Simulation summary

When a C–N defect pair (C_O–N_O) in monoclinic hafnium oxide (P21/c, No. 14) (ground-state configuration in each charge state) is calculated with HSE (remark: the supercell may bias an open shell's anisotropy; not checked against measurements), the lowest principal value of the defect elastic dipole, q = +2, Fermi energy at the valence-band maximum (expansion positive) is 1.2 eV, the middle principal elastic dipole moment at charge +2, Fermi level at VBM (sign convention: positive expands the crystal) is 2.4 eV and the highest elastic dipole principal value for the defect with charge +2, Fermi level at the top of the valence band (expansion positive) is 7.6 eV.

We ran r2SCAN ΔSCF on an O atom (neighbours Ga at 1.92 Å (which has 4 O), In at 2.19 Å (5 O), In at 2.23 Å (5 O), Zn at 2.23 Å (4 O); 3.85 Å from the defect) at an O vacancy (charge 0; the missing O was bonded to 2 Ga and 1 Zn; nearest metals Ga at 2.1 Å, Ga at 2.4 Å, Zn at 2.6 Å, In at 3.6 Å and In at 3.6 Å) in low-density amorphous structure of InGaZnO4 at 4.75 grams per cubic centimetre (remark: not checked against measurements; a learned potential made the glass) and found that its O 1s chemical shift in binding energy, referenced to the average of all O sites in the defect-free film is -0.20 eV.

When an O atom (bonded to 4 In; 3.43 Å from the defect) at an O vacancy (charge +2; the missing O was bonded to 4 In; nearest metals In at 2.0 Å, In at 2.4 Å, In at 2.5 Å, In at 2.7 Å and In at 3.2 Å) in In2O3 in the amorphous phase is calculated with HSE06 on r2SCAN geometries (remark: such values missed their lab check; a learned potential made the glass; includes a lasting rearrangement of the glass), the ¹⁷O quadrupole coupling constant (C_Q) is -2.44 MHz.

When 1,3-cyclohexadiene adsorbed on Rh(111) (1.01 nm² cell, chd: 1,3-cyclohexadiene) is calculated with r2SCAN+rVV10//rev-vdW-DF2 (remark: not checked against measurements; at best metastable in rev-vdW-DF2; a forced packing, past saturation; the slab's lower magnetic state isn't used), the ΔE_ads per adsorbate (mean, 5.0 nm^-2, negative = exothermic) is -0.39 eV.

When interstitial H in a stack of amorphous HfO2 between TiN(001) electrodes (8.6 Å from the electrode's outer plane at interface 1, in the amorphous HfO2, 8.6×10¹³ per cm²) is calculated with LAK (remark: one site in one model; only one void was searched; not checked against measurements), the E_f at the electrode's EF (H2 molecule reference) is 0.55 eV.

We ran HSE06 on r2SCAN geometries on an O atom (neighbours Ga at 1.94 Å (which has 6 O), Ga at 1.98 Å (5 O), Ga at 2.12 Å (4 O), In at 2.20 Å (6 O); 3.1 Å from the defect) at an O vacancy (charge +1; the missing O was bonded to 2 In and 1 Ga; nearest metals Ga at 1.9 Å, In at 2.7 Å, Ga at 3.0 Å, Ga at 3.2 Å and In at 3.2 Å) in amorphous In-Ga oxide (In:Ga = 1:2) (remark: a learned potential made the glass; it may ionize in a larger cell; this form is never the stable one in HSE06) and found that its atomic s spin population ρs in the PAW sphere is 0.007 electrons and its α minus β p-electron population in the atom's PAW sphere is 0.050 electrons.

When near-interfacial H_i defect in an a-Al2O3/a-In3GaZn2O8 stack (depth of 3.2 Å in amorphous Al2O3 from interface 1, 1 O neighbor(s) in charge state +1, 2 Al and 1 Zn neighbor(s) in charge state -1) is calculated with r²SCAN (remark: one site in one model; shallow levels aren't counted), the lowest-formation-energy charge state across the whole amorphous In3GaZn2O8 band gap is 1 e.

We ran r²SCAN on an unsupported (111) film with a thickness of 3.07 nm, made of cobalt disilicide (CoSi2) (Fm-3m, No. 225) (30-atomic-layer slab, Si-terminated on both sides, unrelaxed spacing of 0.77 Å to the subsurface Co layer, T = 300 K, transport along [10-1], projected onto atomic spheres) and found that its proportion of the total ballistic conductance G_bal in atomic plane 13 from the top (a plane of silicon) is 0.9 %, its proportion of the total ballistic conductance G_bal in atomic plane 14 from the top (a plane of cobalt) is 7.0 % and its proportion of the total ballistic conductance G_bal in atomic plane 15 from the top (a plane of silicon) is 1.0 %.

We ran r2SCAN+rVV10 on perovskite CaTiO3 with 1 Ca replaced by La and 1 Ti by Al in a supercell of 8 formula units (one SQS supercell relaxed to zero stress, P1 symmetry, pseudocubic a ≤ b ≤ c) (remark: not checked against measurements; includes local shifts around the defects) and found that its site-averaged Ti polar displacement δa is 0.001 Å, its avg. Ti polar shift ∥ b is 0.004 Å and its mean polar off-centring of titanium along the c axis is 0.014 Å.

When MoO2Cl2 adsorbed on a full inhibitor layer of (dimethylamino)trimethylsilane (bound by SiMe3(NMe2) + H* → SiC3H9* + C2H7N; 3.4 per nm²), less one molecule per cell, on Si(100)-(2×1), with one OH and one H on each dimer, and every OH on the same side of the row (1.18 nm² cell) is calculated with r2SCAN+rVV10 (remark: not checked against measurements), the molecular adsorption energy (negative if bound) is -0.82 eV.

We ran r²SCAN on the Al-F pair (Al on Cu's site and F on Cu's site) in Cu (Fm-3m) (108-site supercell, 4.35 Å apart, on lattice sites 4.37 Å apart, sharing 1 host neighbour) (remark: this method missed its lab check on indium's pairs in Cu and Ag) and found that its binding energy (positive for attraction) is -0.001 eV.

When N replacing O, with added F, close to the interface of the a-SiO2/a-InGaZnO4 heterostructure, model no. 2 (distance from interface 1 into the amorphous InGaZnO4: 1.5 Å) is calculated with HISS (remark: one site in one model; includes a wider rearrangement of the stack; the same calculation in HSE06 missed its lab check), the Fermi level above the amorphous InGaZnO4 VBM at which charge states +2 and 0 have equal formation energy is 1.84 eV.

We ran BEEF-vdW on rev-vdW-DF2 geometries on an ordered monolayer of the phosphonic acid C8H19O3P (R-PO(OH)2 → RPO3H* + H*, R = octyl, H* on a surface anion) on bare anatase TiO2(101) (remark: this kind of calculation missed its lab check; at one density or more, protons moved, so the layer isn't quite the equation's product) and found that its most stable coverage by energy per molecule (among 2.58, 3.45 and 5.17) is 2.58 molecules/nm².

When a Pd interstitial (Pd_i) in gallium nitride (GaN) (lowest-energy structure on the migration pathway) is calculated with GGA-PBEsol (remark: a rival form or path lies close; the supercell may bias an open shell's anisotropy; not checked against measurements), the lowest principal value of the defect elastic dipole, q = +2, Fermi energy at the valence-band maximum (expansion positive) is 19.2 eV, the middle principal elastic dipole moment at charge +2, Fermi level at VBM (sign convention: positive expands the crystal) is 23.4 eV and the highest elastic dipole principal value for the defect with charge +2, Fermi level at the top of the valence band (expansion positive) is 25.3 eV.

When WOI2 adsorbed on Si-terminated tetragonal WSi2(112) is calculated with RPBE//rev-vdW-DF2 (remark: the same calculation in rev-vdW-DF2 missed its lab check; the surface itself rearranges; some starts fell apart, so it may be short-lived), the adsorption energy E_ads (negative = bound) is -3.03 eV and the formation energy ΔEf with respect to solid tungsten and gaseous HI, H2O and H2 is -2.02 eV.

We ran r²SCAN on magnesium-doped HfO2 in the polar Pca2_1 phase, Mg on 3.12% of cation sites with compensating V_O on 1.56% of O sites ((001) layer strained biaxially by +2%, random alloy modelled by a single Hf31MgO63 SQS, no domain walls, long axis as 1 and polarization direction as 3, fluorite taken as the nonpolar reference) (remark: not checked against measurements) and found that its C44 is 83 GPa, its C55 is 58 GPa and its C66 is 100 GPa.